Q: What does r2SCAN give for Y_Ga in zinc-blende GaP (No. 216) (q = 0)?
A: The average Bader charge of 4 P atoms 2.6 Å from the defect center is -1.05 e, the average Bader charge of 11 Ga atoms 3.9 Å from the defect center is 0.79 e, the average Bader charge of 4 P atoms 4.5 Å from the defect center is -0.80 e and the QTAIM charge of a single Ga atom 5.4 Å away from the defect centre is 0.80 e.

Task: estimate the r²SCAN ΔSCF on r²SCAN+rVV10 geometries result for a surface Si atom (bonded to 4 O, and to O of the adsorbate; 1.3 Å below the adsorbate-free surface's top heavy atom) beside intact adsorbed Hf(OMe)4 on amorphous SiO2 with 4.1 F atoms/nm² (adsorbate coverage of 0.69 per nm²) (remark: its lab check passed, but had no case like this; one small patch, and a learned potential made the glass; the surface is metastable, as it has a lower form; at best metastable, as a reacted form is lower).
Answer: Si 2p3/2 binding energy (referenced to the vacuum level of the adsorbate-free surface, calibrated to one measured line) 109.52 eV, XPS chemical shift of Si 2p3/2 from the substrate component 0.01 eV, initial-state Si 2p3/2 chemical shift referenced to the substrate signal 0.25 eV and Si 2p3/2 core-level shift from the substrate line (final-state part only) -0.24 eV

Q: What does rev-vdW-DF2 give for IrCl(CO)3 adsorbed on an IrSi(011) slab (axes b < a < c), Si-terminated and precovered with 7.6 I per nm² (supercell area of 1.57 nm²)?
A: The max. Ir-C bond length (adsorbate) is 1.94 angstrom, the max. C-O bond length (adsorbate) is 1.15 angstrom and the adsorbate Ir–Cl bond length is 2.35 angstrom.

Q: What does r2SCAN give for Rh (No. 225) (under [110] uniaxial compressive stress) (remark: past the first instability in r2SCAN)?
A: The minimum phonon frequency over q-points commensurate with a small supercell at a compressive strain of 12% (excluding acoustic modes at Γ, imaginary given as negative) is -1.88 THz and the minimum phonon frequency over q-points commensurate with a small supercell at a compressive strain of 17.3% (excluding acoustic modes at Γ, imaginary given as negative) is -5.04 THz.

Q: What does r2SCAN give for an Y-atom interstitial in amorphous SiCN:H film material with hydrogen concentration of 21 at.% (+1 charge state, average over supercells) (remark: the glass is a bond-switching model)?
A: The Bader charge on the yttrium (Y) atom at the migration transition state is 1.97 e, the transition-state total magnetic moment for migration is 0.0 Bohr magnetons, the distance from Y to its nearest atom at the transition state of migration is 2.02 angstrom and the strain energy of the amorphous host at the migration saddle point is 3.77 eV.

Task: estimate the r²SCAN-D4/SMD//B3LYP-D4 result for the aqueous cleavage of the Si-Ge bond of Si(OH)2-Ge on an edge of a ten-atom cage cut from silicon and capped with H, as on a (100) face, with Si elsewhere (a cluster model of SiGe) by OH⁻ (3 further explicit waters, etchant at 1 mol/L, associative path) (remark: this method missed its lab check; the change with temperature is unreliable; ωB97M-V's barriers for Ge and SiGe are far above those from measured etch rates).
Answer: log10 of the Eyring rate constant per bond (s⁻¹) at 80 °C and 1 M etchant 3.6

Task: estimate the r²SCAN ΔSCF on r²SCAN+rVV10 geometries result for an N atom (in C8H23N2Si; bonded to 2 C and Si, and to Ga of the surface) of reacted SiH2(NEt2)2 (turned into C8H23N2Si (with H from the slab, on Ga and O)) on amorphous InGaZnO4 with a surface OH density of 6.9 nm⁻² (adsorbate coverage of 0.43 per nm²) (remark: its lab check passed, but had no case like this; one small patch, and a learned potential made the glass; the surface is metastable, as it has a lower form; other products may be lower).
Answer: N 1s binding energy (referenced to the vacuum level of the adsorbate-free surface, calibrated to one measured line) 403.69 eV

Task: estimate the r²SCAN+rVV10 result for the (10-10) face of β-Si3N4, initially adsorbate-free, following HBr uptake of 6.8 molecules/nm² (1.32 nm² supercell) (remark: a rebuilt layer, which a real surface needn't reach).
Answer: number of cleaved back bonds in the supercell 6

Task: estimate the r2SCAN result for an ordered alloy with Ag on 1 of 16 Mo sites in Mo (Im-3m) (neutral Mo15Ag cell of symmetry Pm-3m, in tension along [100], other stresses relaxed).
Answer: lateral strain ε_lat parallel to [010] at 1% axial extension -0.3 %, lateral strain ε_lat parallel to [010] at 2.5% axial extension -0.7 %, lateral strain ε_lat parallel to [010] at 5% axial extension -1.4 %, lateral strain ε_lat parallel to [010] at 7.5% axial extension -2.1 %, lateral strain ε_lat parallel to [010] at 10% axial extension -2.9 % and lateral strain ε_lat parallel to [010] at 11.2% axial extension -3.3 %

Q: What does r²SCAN ΔSCF on r²SCAN+rVV10 geometries give for an O atom (bonded to H and Si, and to Hf of the surface; donating an H bond to O) of intact adsorbed SiMe3(OH) on hydroxylated monoclinic HfO2 (-111) facet with 2.3 terminal OH and 2.3 μ-OH groups per nm² (adsorbate coverage of 0.76 per nm²) (remark: its lab check passed, but had no case like this)?
A: The O 1s binding energy (referenced to the vacuum level of the adsorbate-free surface, calibrated to one measured line) is 537.14 eV, the XPS chemical shift of O 1s from the substrate component is 1.94 eV, the initial-state O 1s chemical shift referenced to the substrate signal is 0.69 eV and the O 1s core-level shift from the substrate line (final-state part only) is 1.25 eV.

Task: estimate the r2SCAN result for an O atom (bonded to 1 In and 2 Ga; to 3 Ga without the defect; 3.64 Å from the defect) at interstitial H (charge -1; as a hydroxyl; nearest metals Ga at 2.4 Å, In at 2.6 Å, Ga at 2.7 Å, Ga at 2.8 Å and Ga at 3.1 Å) in amorphous InGaO_x (In/Ga = 1/2) (remark: not checked against measurements; a learned potential made the glass; metals trap two of the electrons, and in HSE06 such forms are almost never as stable as charge +1; includes a lasting rearrangement of the glass; without the cell's charged background, about 0.2 eV higher per unit of positive charge; with the core hole its sign may differ).
Answer: initial-state O 1s core-level binding energy shift relative to the O average in the defect-free film -0.32 eV and initial-state contribution to the O 1s binding energy shift, referenced to the same atom with no defect present -0.37 eV

Q: What does r2SCAN give for migration of the Ge interstitial in WN (No. 221) (remark: not checked against measurements)?
A: The activation energy for migration in three dimensions is 5.23 eV and the formation energy of the highest transition state for Ge migration, referenced to bulk Ge is 7.84 eV.

Q: What does ωB97X-D3(BJ) give for the gas-phase ligand exchange Pt(CH3)2(cod) + AlH(CH3)2 → PtH(CH3)(cod) + Al(CH3)3 (cod: 1,5-cyclooctadiene)?
A: The Pt-H bond length in the first product (bond formed by the reaction) is 1.59 angstrom, the Mayer bond order of the new Pt-H bond in the first product is 0.92, the q_Hirshfeld(Pt) in product 1 is 0.27 e, the distance between the newly bonded Al and C atoms in the second product is 1.96 angstrom, the Mayer bond order of the second product's new aluminum–carbon bond is 1.05 and the Hirshfeld charge at the Al center of the second product is 0.59 e.

Task: estimate the r2SCAN result for Zn at the coincidence interface of Cu(111) with C-terminated 3C-SiC(-1-1-1) (substituting for Cu 0.9 Å from the interface plane, one solute atom per 0.72 nm², matched at 13:9 surface cells, rotated by 13.9°, SiC strained by -1.4% and -1.4%) (remark: not checked against measurements; an idealized interface, with no sites tried inside the SiC).
Answer: E_seg relative to a substitutional site in bulk Cu (negative if bound) -0.07 eV

Q: What does PBEsol on HSE06 geometries give for the Ge_Al–Ti_Al pair in wurtzite AlN (charge -1, spin 1/2, about Cs symmetry, nucleus: Al with 4 N at 1.86 to 1.90 Å, 3.32 Å from the atom with the most spin, mean of 2 alike)?
A: The ²⁷Al CQ is -2.48 MHz and the Voronoi spin population of the atom is 0.007 electrons.

Task: estimate the DD-RSH-CAM result for P_Ga in GaAlSb2 (No. 115) (alloy with ordered site occupancies).
Answer: nearest-neighbor P-Sb distance (charge state +2) 2.60 angstrom, displacement of P from the lattice site in charge state +2 0.01 angstrom, nearest-neighbor P-Sb distance (charge state +1) 2.63 angstrom, displacement of P from the lattice site in charge state +1 0.01 angstrom, nearest-neighbor P-Sb distance (charge state 0) 2.65 angstrom and displacement of P from the lattice site in charge state 0 0.04 angstrom